- K2AuAgTe2 (C2/m): PET-OMat-S (machine-learned potential) B0 12 GPa